Simulation summary

transition-state theory on r2SCAN+rVV10 predicts that the reaction Sn-O-H* + SiCl4 → Sn-O-SiCl3* + HCl (next cycle's ligand exchange; following O-H* + SnCl4 → O-SnCl3* + HCl and then O-SnCl3* + H2O → O-SnCl2(OH)* + HCl and then O-SnCl2(OH)* + H2O → O-SnCl(OH)2* + HCl and then O-SnCl(OH)2* + H2O → O-Sn(OH)3* + HCl; the grafted Sn is bonded to one O and one OH of the surface) on α-cristobalite SiO2(101) with a single-silanol surface concentration of 4.9 × 10¹⁴ cm⁻² (simulation cell of area 1.63 nm²) (remark: this method missed its lab check on barriers; a higher saddle may lie on the way; the starting surface has a lower form) has a log10 of the reaction rate per free site (s⁻¹) from the gas phase at 1 Torr and 100 °C of 1.3, a log10 of the reaction rate per free site (s⁻¹) from the gas phase at 1 Torr and 200 °C of 1.1, a log10 of the reaction rate per free site (s⁻¹) from the gas phase at 1 Torr and 300 °C of 1.1, a log10 of the reaction rate per free site (s⁻¹) from the gas phase at 1 Torr and 400 °C of 1.0, a log10 of the rate constant (s⁻¹) for reaction from the adsorbed state at 100 °C of 5.9 and a log10 of the rate constant (s⁻¹) for reaction from the adsorbed state at 200 °C of 7.0.

transition-state theory on HSE06-D3(BJ)//r2SCAN+rVV10 with a ωB97M-V cluster correction predicts that the etch step (*Ge)GeH2Cl + H2O(g) → *GeH + GeH2Cl(OH)(g) (H2O breaking the last Ge-Ge back bond) on Ge(111):H (1 H per top Ge) (in-plane cell area of 1.25 nm²) (remark: r2SCAN+rVV10 missed its lab check on barriers) has a log10 of the reaction rate per free site in s⁻¹ from the gas phase at 1 Torr and 25 °C of -24.5, a log10 of the reaction rate per free site in s⁻¹ from the gas phase at 1 Torr and 250 °C of -13.2, a log10 of the reaction rate per free site in s⁻¹ from the gas phase at 1 Torr and 600 °C of -7.1, a log10 of the rate constant in s⁻¹ for reaction from the adsorbed state at 25 °C of -18.4 and a log10 of the rate constant in s⁻¹ for reaction from the adsorbed state at 250 °C of -6.0.

transition-state theory on HSE06-D3(BJ)//r2SCAN+rVV10 with a ωB97M-V cluster correction gives the etch step (*N)SiF3 + PF3(g) → *N(PF2) + SiF4(g) (PF3 breaking the last Si-N back bond; once the site has reacted with 2 HF) on β-Si3N4(0001) (NH2: 6.0 nm⁻², NH: 6.0 nm⁻²) (in-plane cell area of 1.50 nm²) (remark: r2SCAN+rVV10 missed its lab check on barriers) a log10 of the reaction rate per free site in s⁻¹ from the gas phase at 1 Torr and 25 °C of -29.0, a log10 of the reaction rate per free site in s⁻¹ from the gas phase at 1 Torr and 250 °C of -16.3, a log10 of the reaction rate per free site in s⁻¹ from the gas phase at 1 Torr and 600 °C of -9.4, a log10 of the rate constant in s⁻¹ for reaction from the adsorbed state at 25 °C of -23.2, a log10 of the rate constant in s⁻¹ for reaction from the adsorbed state at 250 °C of -8.6 and a log10 of the rate constant in s⁻¹ for reaction from the adsorbed state at 600 °C of -0.8.

transition-state theory on rev-vdW-DF2//r2SCAN+rVV10 gives the etch step CF4(g) → CF3 (on 1 O) + F (on 1 Ge) (CF4 breaking its C-F bond) on bare rutile GeO2(110) slab (in-plane cell area of 1.07 nm²) (remark: not checked against measurements; sensitive to the slab's thickness) a log10 of the reaction rate per free site in s⁻¹ from the gas phase at 1 Torr and 25 °C of -25.6, a log10 of the reaction rate per free site in s⁻¹ from the gas phase at 1 Torr and 250 °C of -13.8, a log10 of the reaction rate per free site in s⁻¹ from the gas phase at 1 Torr and 600 °C of -7.3, a log10 of the rate constant in s⁻¹ for reaction from the adsorbed state at 25 °C of -19.6, a log10 of the rate constant in s⁻¹ for reaction from the adsorbed state at 250 °C of -6.0 and a log10 of the rate constant in s⁻¹ for reaction from the adsorbed state at 600 °C of 1.2.

transition-state theory on HSE06-D3(BJ)//r2SCAN+rVV10 gives the etch step (*Si)2(*SiH)Si• + CHF3(g) → (*Si)2(*SiH)SiF + CHF2(g) (the dangling bond taking F from CHF3) on (2×1)-reconstructed Si(100) surface with each dimer atom capped by a single H (in-plane cell area of 1.18 nm²) (remark: this method missed its lab check on barriers; semilocal DFT tends to lower or remove radicals' barriers) a log10 of the reaction rate per free site in s⁻¹ from the gas phase at 1 Torr and 25 °C of -18.8, a log10 of the reaction rate per free site in s⁻¹ from the gas phase at 1 Torr and 250 °C of -9.4, a log10 of the reaction rate per free site in s⁻¹ from the gas phase at 1 Torr and 600 °C of -4.2, a log10 of the rate constant in s⁻¹ for reaction from the adsorbed state at 25 °C of -10.5 and a log10 of the rate constant in s⁻¹ for reaction from the adsorbed state at 250 °C of -0.4.

transition-state theory on rev-vdW-DF2//r2SCAN+rVV10 predicts that the reaction In(CH3)3(g) → In(CH3)2* + CH3* (dissociative adsorption; In(CH3)2 goes to the P atom and CH3 to the In atom) at two bonded surface atoms (bare In and bare P) on adsorbate-free InP(110) (simulation cell of area 1.47 nm²) (remark: r2SCAN+rVV10 missed its lab check on barriers; a barrierless path may exist; a lower path may exist; other bonds change too) has a log10 of the reaction rate per free site (s⁻¹) from the gas phase at 1 Torr and 550 °C of 4.3 and a log10 of the reaction rate per free site (s⁻¹) from the gas phase at 1 Torr and 700 °C of 3.8.

transition-state theory on rev-vdW-DF2//r2SCAN+rVV10 predicts that the reaction InCH3(g) + H* → InH(CH3)* (insertion in a surface bond) at a surface Al atom on hydrogen-covered AlN(0001) (0.75 ML H coverage, 1.00 nm² surface cell) (remark: not checked against measurements; a lower path may exist) has a log10 of the reaction rate per free site in s⁻¹ from the gas at 1 Torr and 1350 °C of 4.2, a log10 of the reaction rate per free site in s⁻¹ from the gas at 1 Torr and 1600 °C of 4.1, a log10 of the rate constant in s⁻¹ from the adsorbed state at 1100 °C of 7.0, a log10 of the rate constant in s⁻¹ from the adsorbed state at 1350 °C of 7.9 and a log10 of the rate constant in s⁻¹ from the adsorbed state at 1600 °C of 8.6.

transition-state theory on rev-vdW-DF2//r2SCAN+rVV10 gives the etch step Cl2(g) → Cl (on a further Ge) + Cl (on a further Si), with the surface's Si-Ge parted (the first reaction of Cl2 near the Si-Ge dimer bond of (*Ge)2(*GeH)SiH) on Si0.5Ge0.5(100)-(2×1), with one H on each dimer atom (near the site: one Ge atom starts bonded to H at 1.54, Si at 2.40, Si at 2.41, Si at 2.44 Å, 1.22 nm² cell) (remark: r2SCAN+rVV10 missed its lab check on barriers; another bond may react more easily; one random arrangement of the alloy) a log10 of the reaction rate per free site (s⁻¹) from the gas at 1 Torr and 25 °C of 2.9, a log10 of the reaction rate per free site (s⁻¹) from the gas at 1 Torr and 250 °C of 2.7, a log10 of the reaction rate per free site (s⁻¹) from the gas at 1 Torr and 600 °C of 2.7, a log10 of the rate constant (s⁻¹) from the adsorbed state at 25 °C of 8.9, a log10 of the rate constant (s⁻¹) from the adsorbed state at 250 °C of 10.2 and a log10 of the rate constant (s⁻¹) from the adsorbed state at 600 °C of 10.9.

transition-state theory on ωB97M-V//r2SCAN+rVV10 with a CCSD(T) cluster correction gives the reaction Si2H6(g) + H* → SiH3* + SiH4(g) (exchange with a surface group; the molecule's Si atom gives one of its own H atoms to the leaving group, and takes the surface's) at a surface Sn atom next to Ge on Ge(001) surface with a 2×1 surface unit cell and H termination (surface supercell of 2.56 nm²) (remark: not checked against measurements) a log10 of the reaction rate per free site in s⁻¹ from the gas at 1 Torr and 300 °C of -11.5, a log10 of the reaction rate per free site in s⁻¹ from the gas at 1 Torr and 400 °C of -9.4, a log10 of the reaction rate per free site in s⁻¹ from the gas at 1 Torr and 500 °C of -7.8, a log10 of the rate constant in s⁻¹ from the adsorbed state at 300 °C of -4.5, a log10 of the rate constant in s⁻¹ from the adsorbed state at 400 °C of -1.9 and a log10 of the rate constant in s⁻¹ from the adsorbed state at 500 °C of 0.0.

transition-state theory on HSE06-D3(BJ)//r2SCAN+rVV10 predicts that the reaction C3H8(g) → CH(CH3)2* + H* (dissociative adsorption; CH(CH3)2 goes to the Ga atom and H to the N atom) at two top atoms that face each other across a trough (bare Ga and bare N) on clean GaN(10-10) (1.32 nm² cell) (remark: r2SCAN+rVV10 missed its lab check on barriers) has a log10 of the reaction rate per free site in s⁻¹ from the gas at 1 Torr and 700 °C of 0.3, a log10 of the reaction rate per free site in s⁻¹ from the gas at 1 Torr and 900 °C of 0.6, a log10 of the reaction rate per free site in s⁻¹ from the gas at 1 Torr and 1100 °C of 0.9, a log10 of the rate constant in s⁻¹ from the adsorbed state at 700 °C of 8.4, a log10 of the rate constant in s⁻¹ from the adsorbed state at 900 °C of 9.0 and a log10 of the rate constant in s⁻¹ from the adsorbed state at 1100 °C of 9.5.

transition-state theory on RPBE//r2SCAN+rVV10 predicts that the reaction SiH4(g) → SiH3* + H* (dissociative adsorption; SiH3 goes to the In atom and H to the N atom) at two top atoms that face each other across a trough (bare In and bare N) on clean (10-10)-oriented InN surface (surface supercell of 1.61 nm²) (remark: r2SCAN+rVV10 missed its lab check on barriers; a lower path may exist) has a log10 of the reaction rate per free site in s⁻¹ from the gas at 1 Torr and 400 °C of -1.0, a log10 of the reaction rate per free site in s⁻¹ from the gas at 1 Torr and 550 °C of -0.2 and a log10 of the reaction rate per free site in s⁻¹ from the gas at 1 Torr and 700 °C of 0.4.

transition-state theory on r2SCAN+rVV10 gives the etch step CH3Cl(g) → CH3 (on 1 Ir) + Cl (on 3 Ir) (CH3Cl breaking its C-Cl bond) on uncovered Ir(111) surface (cell area 1.02 nm²) (remark: not checked against measurements; a lower path may exist) a log10 of the reaction rate per free site (s⁻¹) from the gas at 1 Torr and 250 °C of -2.9, a log10 of the reaction rate per free site (s⁻¹) from the gas at 1 Torr and 600 °C of -0.4, a log10 of the rate constant (s⁻¹) from the adsorbed state at 25 °C of -7.0, a log10 of the rate constant (s⁻¹) from the adsorbed state at 250 °C of 1.6 and a log10 of the rate constant (s⁻¹) from the adsorbed state at 600 °C of 6.3.